Calculations on Y substituting for Pt in Ti3Pt [Pm-3n] (25% Y) with BLYP (remark: doubtful: the average over energy may be far from the value at the Fermi level itself, and can even change the other way) yield a density of electronic states g(E) within roughly 0.4 eV on either side of the Fermi level of 1.393 states/eV per atom.